Relaxed structures from a DFT study of these cases:
- the sublimation Mn2(C9H20N3)2(hmds)2(s) → Mn2(C9H20N3)2(hmds)2(g) (C9H20N3 has SMILES CCN(CC)C(=[N-])N(CC)CC); molecular crystal
- the sublimation 1/2 Mn2(C9H20N3)2(hmds)2(s) → MnC15H38N4Si2(g) (C9H20N3 has SMILES CCN(CC)C(=[N-])N(CC)CC); molecular crystal
- solid Mn2(C9H20N3)2(hmds)2 (C9H20N3 has SMILES CCN(CC)C(=[N-])N(CC)CC); molecular crystal
- gaseous Mn2(C9H20N3)2(hmds)2 (C9H20N3 has SMILES CCN(CC)C(=[N-])N(CC)CC)
- gaseous MnC15H38N4Si2, the monomer of Mn2(C9H20N3)2(hmds)2 (C9H20N3 has SMILES CCN(CC)C(=[N-])N(CC)CC)

They can include metastable forms, forms that only their symmetry keeps from distorting, and reference structures, such as a clean host or a free molecule. Many lattices were held, and may come from another functional.

The crystal (MnC15H38N4Si2), relaxed in rev-vdW-DF2 with the lattice free:
{"group": "P-1", "cell": {"a": 11.4, "b": 13.67, "c": 15.8, "alpha": 72.88, "beta": 87.35, "gamma": 68.27}, "sites": [["C", "2i", 0.02, 0.3849, 0.9258], ["C", "2i", 0.0454, 0.2739, 0.9959], ["C", "2i", 0.0616, 0.0971, 0.3315], ["C", "2i", 0.0671, 0.5911, 0.8206], ["C", "2i", 0.0984, 0.4367, 0.3885], ["C", "2i", 0.1499, 0.8224, 0.3341], ["C", "2i", 0.1552, 0.9699, 0.2016], ["C", "2i", 0.1623, 0.3202, 0.8158], ["C", "2i", 0.165, 0.6763, 0.4722], ["C", "2i", 0.1701, 0.4775, 0.8617], ["C", "2i", 0.1761, 0.9882, 0.3524], ["C", "2i", 0.1866, 0.1131, 0.5504], ["C", "2i", 0.1886, 0.9732, 0.9341], ["C", "2i", 0.1924, 0.6514, 0.5716], ["C", "2i", 0.2249, 0.791, 0.8503], ["C", "2i", 0.2477, 0.3376, 0.6268], ["C", "2i", 0.2615, 0.0107, 0.1672], ["C", "2i", 0.2719, 0.2922, 0.2809], ["C", "2i", 0.3049, 0.6987, 0.1146], ["C", "2i", 0.3203, 0.257, 0.7136], ["C", "2i", 0.3258, 0.8657, 0.6263], ["C", "2i", 0.3323, 0.4873, 0.0753], ["C", "2i", 0.3461, 0.7361, 0.4302], ["C", "2i", 0.3858, 0.3577, 0.4132], ["C", "2i", 0.3895, 0.2592, 0.8584], ["C", "2i", 0.4201, 0.1385, 0.9118], ["C", "2i", 0.4253, 0.6404, 0.3951], ["C", "2i", 0.4499, 0.848, 0.8757], ["C", "2i", 0.4564, 0.0186, 0.6347], ["C", "2i", 0.4836, 0.52, 0.7898], ["H", "2i", 0.0028, 0.449, 0.959], ["H", "2i", 0.0132, 0.4758, 0.3421], ["H", "2i", 0.0148, 0.392, 0.1386], ["H", "2i", 0.0272, 0.9183, 0.664], ["H", "2i", 0.0329, 0.5986, 0.7541], ["H", "2i", 0.0367, 0.7225, 0.9637], ["H", "2i", 0.0611, 0.1523, 0.2647], ["H", "2i", 0.0618, 0.0382, 0.1813], ["H", "2i", 0.0624, 0.7069, 0.4565], ["H", "2i", 0.0625, 0.208, 0.9648], ["H", "2i", 0.0634, 0.1412, 0.3794], ["H", "2i", 0.0665, 0.5902, 0.1169], ["H", "2i", 0.0848, 0.9981, 0.9254], ["H", "2i", 0.0911, 0.491, 0.43], ["H", "2i", 0.0954, 0.3587, 0.4332], ["H", "2i", 0.0974, 0.0999, 0.5461], ["H", "2i", 0.1065, 0.6552, 0.8141], ["H", "2i", 0.1215, 0.8194, 0.8379], ["H", "2i", 0.1288, 0.2517, 0.0405], ["H", "2i", 0.1453, 0.3565, 0.6297], ["H", "2i", 0.1453, 0.5964, 0.609], ["H", "2i", 0.1552, 0.9065, 0.172], ["H", "2i", 0.1559, 0.7278, 0.591], ["H", "2i", 0.1622, 0.1963, 0.5573], ["H", "2i", 0.1787, 0.9402, 0.4222], ["H", "2i", 0.2031, 0.3155, 0.2248], ["H", "2i", 0.2066, 0.4722, 0.9272], ["H", "2i", 0.2067, 0.5994, 0.4526], ["H", "2i", 0.2068, 0.7409, 0.0841], ["H", "2i", 0.2081, 0.0466, 0.9337], ["H", "2i", 0.2191, 0.9132, 0.0008], ["H", "2i", 0.2311, 0.1128, 0.4868], ["H", "2i", 0.2384, 0.5307, 0.0389], ["H", "2i", 0.2384, 0.8483, 0.6292], ["H", "2i", 0.2492, 0.4669, 0.8186], ["H", "2i", 0.2523, 0.7282, 0.9161], ["H", "2i", 0.2535, 0.0384, 0.0941], ["H", "2i", 0.2588, 0.0803, 0.1899], ["H", "2i", 0.2628, 0.4159, 0.6117], ["H", "2i", 0.2634, 0.2208, 0.3325], ["H", "2i", 0.2648, 0.0044, 0.3438], ["H", "2i", 0.2698, 0.75, 0.8002], ["H", "2i", 0.28, 0.3024, 0.5717], ["H", "2i", 0.2942, 0.6101, 0.5923], ["H", "2i", 0.3086, 0.177, 0.7269], ["H", "2i", 0.3147, 0.7396, 0.1632], ["H", "2i", 0.3413, 0.13, 0.9525], ["H", "2i", 0.3481, 0.3988, 0.1005], ["H", "2i", 0.3546, 0.9435, 0.1896], ["H", "2i", 0.3622, 0.8659, 0.5603], ["H", "2i", 0.3653, 0.3105, 0.9035], ["H", "2i", 0.3653, 0.8103, 0.3952], ["H", "2i", 0.3676, 0.2639, 0.257], ["H", "2i", 0.3681, 0.713, 0.0613], ["H", "2i", 0.3697, 0.4124, 0.4553], ["H", "2i", 0.3721, 0.7173, 0.501], ["H", "2i", 0.3969, 0.7965, 0.6757], ["H", "2i", 0.3977, 0.6585, 0.3245], ["H", "2i", 0.4011, 0.2738, 0.4569], ["H", "2i", 0.4035, 0.4965, 0.0269], ["H", "2i", 0.4135, 0.563, 0.4316], ["H", "2i", 0.4225, 0.2394, 0.7077], ["H", "2i", 0.424, 0.5047, 0.8454], ["H", "2i", 0.4366, 0.086, 0.8679], ["H", "2i", 0.4475, 0.1044, 0.6245], ["H", "2i", 0.4534, 0.6103, 0.7614], ["H", "2i", 0.4629, 0.4877, 0.7384], ["H", "2i", 0.4729, 0.2699, 0.8248], ["H", "2i", 0.4735, 0.374, 0.5984], ["H", "2i", 0.4736, 0.7837, 0.9407], ["H", "2i", 0.4741, 0.3543, 0.3805], ["H", "2i", 0.4794, 0.0337, 0.3055], ["H", "2i", 0.4893, 0.9097, 0.8779], ["H", "2i", 0.4944, 0.8928, 0.0433], ["H", "2i", 0.4973, 0.0067, 0.4226], ["H", "2i", 0.4999, 0.808, 0.8261], ["Mn", "2i", 0.0936, 0.6647, 0.2518], ["Mn", "2i", 0.0977, 0.1517, 0.7518], ["N", "2i", 0.0811, 0.7904, 0.2925], ["N", "2i", 0.0874, 0.2794, 0.791], ["N", "2i", 0.1273, 0.386, 0.8716], ["N", "2i", 0.1711, 0.9193, 0.2978], ["N", "2i", 0.2091, 0.7618, 0.419], ["N", "2i", 0.2322, 0.0122, 0.7448], ["N", "2i", 0.2399, 0.5303, 0.2485], ["N", "2i", 0.2858, 0.3013, 0.7889], ["Si", "2i", 0.2489, 0.41, 0.3278], ["Si", "2i", 0.2733, 0.9106, 0.8454], ["Si", "2i", 0.2974, 0.0022, 0.6458], ["Si", "2i", 0.3439, 0.5459, 0.1681]]}

A free molecule (30 C, 76 H, 2 Mn, 8 N and 4 Si atoms), relaxed in rev-vdW-DF2:
120
pbc="F F F"
H -2.871 1.521 0.336
H -4.542 1.548 0.957
H -4.242 1.538 -0.802
H -4.832 -4.152 1.224
H -3.178 -3.658 0.773
H -4.576 -3.032 -0.134
H -0.627 -3.485 3.372
H 0.994 -2.757 3.537
H 0.081 -2.564 2.02
H -1.563 0.665 5.322
H -3.286 1.008 5.597
H -2.51 1.502 4.068
H 1.911 4.848 -2.455
H 0.145 4.868 -2.285
H 0.9 3.882 -3.565
H 3.314 4.275 -0.502
H 4.933 3.561 -0.653
H 3.65 2.695 0.241
H 4.351 -2.361 -2.949
H 4.094 -3.193 -1.404
H 4.914 -1.611 -1.431
H 2.413 -1.902 -4.439
H 2.443 -0.556 -5.599
H 1.159 -0.645 -4.359
H -4.958 -0.715 -0.035
H -3.306 -0.777 -0.67
H -5.362 -1.829 1.976
H -3.948 -2.472 2.832
H -0.687 -1.404 4.768
H 0.011 -0.456 3.446
H -3.031 -1.4 5
H -3.933 -0.524 3.747
H 0.083 2.495 -1.619
H 1.135 3.392 -0.519
H 4.136 1.751 -2.075
H 3.587 3.273 -2.795
H 1.95 -2.127 -2.15
H 2.525 -1.469 -0.615
H 4.159 -0.21 -3.757
H 2.952 1.08 -3.86
H 2.792 -1.041 1.786
H 4.44 -0.649 2.315
H 3.737 0.185 0.903
H 3.569 -0.008 5.17
H 1.949 -0.57 4.705
H 2.148 1.02 5.475
H 4.431 2.973 2.386
H 5.115 1.947 3.673
H 3.892 3.172 4.069
H -0.16 2.584 5.126
H -0.163 4.358 4.944
H 1.365 3.494 5.223
H 2.597 4.831 2.701
H 1.052 5.707 2.585
H 1.685 4.826 1.175
H -0.979 3.376 0.901
H -1.587 4.281 2.298
H -1.716 2.508 2.271
H -3.483 -4.164 -1.923
H -2.529 -5.553 -2.505
H -3.089 -4.315 -3.651
H -0.189 -3.936 -4.675
H 0.237 -5.247 -3.55
H 1.135 -3.712 -3.51
H 0.599 -3.508 -0.497
H -0.255 -5.059 -0.596
H -1.05 -3.661 0.159
H -0.584 -1.517 -5.593
H -2.134 -0.856 -6.17
H -2.044 -2.532 -5.591
H -4.357 -2.037 -3.582
H -4.457 -0.487 -4.452
H -4.398 -0.508 -2.676
H -1.933 1.344 -2.564
H -2.143 1.513 -4.318
H -0.55 1.067 -3.653
C -2.2 -0.827 1.846
C 1.864 0.743 -1.583
N -3.526 -0.969 1.434
N -1.997 -1.1 3.196
N 2.089 2.081 -1.894
N 2.736 -0.154 -2.195
N 1.385 1.77 2.397
N -1.327 -1.793 -2.422
N -1.237 -0.471 1.039
N 0.909 0.359 -0.781
C -3.89 1.147 0.165
C -4.218 -3.31 0.868
C -0.012 -2.609 3.113
C -2.548 0.713 4.835
C 1.006 4.226 -2.524
C 3.857 3.328 -0.635
C 4.107 -2.204 -1.887
C 2.227 -0.824 -4.553
C -3.926 -0.377 0.156
C -4.309 -2.142 1.851
C -0.63 -1.33 3.67
C -2.946 -0.627 4.214
C 1.034 3.04 -1.564
C 3.464 2.605 -1.924
C 2.756 -1.526 -1.687
C 3.089 0.021 -3.613
C 3.513 -0.212 1.907
C 2.6 0.317 4.757
C 4.19 2.428 3.312
C 0.394 3.437 4.703
C 1.584 4.792 2.272
C -1.065 3.356 2.002
C -2.697 -4.47 -2.631
C 0.134 -4.153 -3.645
C -0.391 -3.966 -0.67
C -1.669 -1.51 -5.413
C -4.004 -0.993 -3.583
C -1.637 0.917 -3.539
Si 2.838 1.128 3.062
Si 0.634 3.256 2.836
Si -1.097 -3.498 -2.365
Si -2.114 -0.911 -3.675
Mn 0.384 0.673 1.089
Mn -0.685 -0.793 -0.841

A free molecule (30 C, 76 H, 2 Mn, 8 N and 4 Si atoms), relaxed in rev-vdW-DF2:
120
pbc="F F F"
H -0.15 -3.195 -0.675
H -0.801 -4.794 -0.222
H 0.961 -4.51 -0.221
H -1.788 -3.993 5.114
H -1.159 -2.424 4.546
H -0.248 -3.921 4.229
H -3.434 0.253 3.444
H -3.51 1.689 2.385
H -2.009 0.736 2.488
H -4.54 -1.491 -0.99
H -4.904 -3.234 -1.044
H -3.215 -2.667 -1.131
H -0.369 3.567 -2.842
H 0.399 3.072 -4.367
H 0.432 4.781 -3.878
H 2.466 1.892 -4.865
H 2.536 0.125 -4.726
H 3.708 1.131 -3.834
H 0.104 4.635 1.156
H -0.108 3.685 2.654
H -0.533 2.973 1.077
H 4.294 2.256 1.569
H 5.509 2.764 0.367
H 4.359 1.455 -0.018
H 0.09 -4.486 2.11
H 0.725 -2.89 1.686
H -2.202 -4.738 2.78
H -3.027 -3.196 3.103
H -4.699 -0.22 1.323
H -3.289 0.24 0.355
H -5.074 -2.419 1.327
H -3.755 -3.584 1.138
H 1.874 4.304 -1.949
H 2.666 3.699 -3.416
H 1.893 0.176 -2.356
H 0.66 1.004 -3.31
H 2.293 3.752 2.019
H 1.683 2.092 1.933
H 3.624 4.428 0.395
H 3.707 3.581 -1.155
H -2.742 2.609 0.115
H -3.483 3.951 -0.777
H -1.766 3.558 -1.031
H -5.72 2.279 -1.874
H -5.134 0.895 -0.925
H -5.424 0.716 -2.671
H -2.401 3.336 -4.191
H -4.03 3.857 -3.688
H -3.831 2.396 -4.676
H -4.198 -1.675 -3.409
H -3.541 -1.9 -5.05
H -4.37 -0.389 -4.626
H -1.969 1.192 -5.644
H -1.29 -0.387 -6.097
H -0.314 0.764 -5.16
H 0.115 -1.523 -2.93
H -0.717 -2.512 -4.145
H -1.31 -2.49 -2.47
H 1.85 -2.765 4.741
H 2.305 -1.642 6.05
H 3.547 -2.273 4.946
H 4.475 0.597 4.246
H 3.29 1.153 5.453
H 3.275 1.835 3.809
H 0.291 1.174 3.647
H 0.332 0.418 5.25
H -0.302 -0.492 3.86
H 5.564 -1.267 2.972
H 5.46 -0.014 1.714
H 6.134 -1.618 1.327
H 3.736 -3.741 2.952
H 4.519 -4.075 1.389
H 2.746 -4.096 1.519
H 2.472 -2.019 -0.783
H 4.227 -2.214 -0.951
H 3.528 -0.582 -0.806
C -1.78 -1.847 1.286
C 1.545 2.08 -0.764
N -1.379 -3.053 1.83
N -3.158 -1.589 1.439
N 1.907 2.228 -2.103
N 2.085 3.05 0.083
N -2.147 0.649 -2.369
N 2.356 -0.861 2.183
N -0.963 -1.028 0.683
N 0.784 1.109 -0.342
C -0.016 -4.052 -0.001
C -1.258 -3.49 4.29
C -3.106 0.669 2.478
C -4.195 -2.483 -0.664
C 0.492 3.747 -3.504
C 2.66 1.064 -4.166
C 0.182 3.627 1.592
C 4.469 2.422 0.496
C -0.078 -3.614 1.459
C -2.043 -3.663 2.988
C -3.597 -0.199 1.325
C -4.087 -2.575 0.858
C 1.804 3.548 -2.742
C 1.71 1.067 -2.972
C 1.604 3.093 1.468
C 3.495 3.445 -0.088
C -2.763 3.119 -0.864
C -5.048 1.405 -1.897
C -3.385 2.977 -3.852
C -3.689 -1.166 -4.241
C -1.332 0.366 -5.292
C -0.88 -1.862 -3.267
C 2.505 -1.918 5
C 3.428 0.908 4.386
C 0.478 0.221 4.174
C 5.354 -1.092 1.903
C 3.655 -3.58 1.865
C 3.446 -1.621 -0.445
Si -3.272 1.952 -2.265
Si -2.029 -0.424 -3.716
Si 2.221 -0.446 3.848
Si 3.639 -1.735 1.437
Mn -0.958 0.276 -0.823
Mn 0.854 -0.307 1.021

A free molecule (15 C, 38 H, 1 Mn, 4 N and 2 Si atoms, net moment 5 μB), relaxed in rev-vdW-DF2:
60
pbc="F F F"
H -2.785 1.032 -0.659
H -4.117 0.878 -1.837
H -3.074 2.329 -1.845
H -0.579 -2.102 -5.355
H 0.17 -1.853 -3.755
H -0.423 -0.457 -4.692
H 0.594 -4.278 -1.562
H 1.253 -4.086 0.089
H 1.091 -2.667 -0.975
H -3.343 -3.179 1.058
H -4.853 -3.141 0.114
H -3.832 -1.682 0.222
H -2.474 0.757 -3.71
H -1.12 0.975 -2.574
H -2.8 -1.337 -4.442
H -2.169 -2.728 -3.544
H -1.244 -4.346 0.121
H -0.74 -2.77 0.779
H -3.052 -4.312 -1.204
H -3.575 -2.816 -1.998
H 1.252 -1.578 2.416
H 2.797 -1.738 3.268
H 2.785 -1.47 1.51
H 2.04 0.441 5.245
H 0.478 0.688 4.423
H 1.565 2.067 4.699
H 4.698 0.985 1.943
H 4.677 0.622 3.688
H 4.271 2.254 3.115
H 0.558 4.089 3.128
H 1.496 5.337 2.268
H 2.333 4.121 3.257
H 4.089 3.392 0.758
H 3.218 4.635 -0.172
H 3.301 2.96 -0.776
H 0.187 2.967 -1.028
H 0.187 4.619 -0.388
H -0.813 3.374 0.393
N -0.677 -0.654 -0.653
Mn 0.397 0.383 0.383
C -1.432 -1.382 -1.382
N -2.124 -0.899 -2.513
N -1.66 -2.754 -1.138
N 1.53 1.477 1.476
C -3.086 1.238 -1.696
C -0.628 -1.506 -4.43
C 0.622 -3.617 -0.682
C -3.813 -2.78 0.146
C -2.139 0.557 -2.679
C -1.995 -1.667 -3.763
C -0.786 -3.381 -0.143
C -3.059 -3.212 -1.114
C 2.287 -1.194 2.455
C 1.536 0.998 4.438
C 4.165 1.181 2.887
C 1.487 4.276 2.567
C 3.201 3.575 0.133
C 0.16 3.556 -0.094
Si 2.353 0.671 2.769
Si 1.61 3.155 1.055

A free molecule (15 C, 38 H, 1 Mn, 4 N and 2 Si atoms, net moment 5 μB), relaxed in rev-vdW-DF2:
60
pbc="F F F"
H 0.855 2.291 -1.802
H 0.274 3.385 -3.088
H 1.39 2.046 -3.483
H -4.46 0.066 -3.684
H -3.515 -0.418 -2.25
H -2.736 -0.347 -3.852
H -4.509 0.149 0.846
H -3.577 -0.221 2.326
H -2.89 -0.593 0.725
H -1.803 4.135 1.45
H -2.082 5.393 0.221
H -0.893 4.097 -0.084
H -0.969 1.505 -4.154
H -0.356 0.367 -2.929
H -3.093 2.174 -3.881
H -3.892 2.059 -2.303
H -3.507 2.231 1.785
H -1.883 1.502 1.744
H -3.951 3.704 0.152
H -3.018 3.707 -1.354
H -0.209 -0.321 3.123
H -0.08 -1.583 4.36
H -0.775 -1.975 2.771
H 2.847 0.225 3.483
H 4.024 -1.103 3.379
H 2.883 -1.035 4.743
H 1.296 -4.328 2.527
H 1.904 -3.881 4.142
H 3.031 -4.019 2.775
H 5.023 -0.946 0.818
H 5.518 -2.313 -0.213
H 4.915 -2.613 1.431
H 2.789 -4.583 0.227
H 3.448 -4.248 -1.392
H 1.709 -4.027 -1.071
H 1.941 -1.125 -2.206
H 3.671 -1.413 -2.459
H 3.143 -0.001 -1.517
N -0.815 0.68 -0.431
Mn 0.478 -0.399 0.253
C -1.723 1.438 -0.912
N -1.811 1.776 -2.279
N -2.742 2.023 -0.13
N 1.841 -1.537 0.975
C 0.537 2.342 -2.853
C -3.474 0.141 -3.198
C -3.5 0.13 1.285
C -1.873 4.321 0.367
C -0.652 1.419 -3.102
C -3.117 1.606 -2.936
C -2.868 1.518 1.239
C -2.965 3.47 -0.284
C 0.013 -1.392 3.277
C 2.989 -0.854 3.661
C 2.019 -3.691 3.062
C 4.78 -1.983 0.537
C 2.717 -3.908 -0.64
C 2.93 -1.064 -1.719
Si 1.742 -1.866 2.672
Si 3.027 -2.114 -0.148
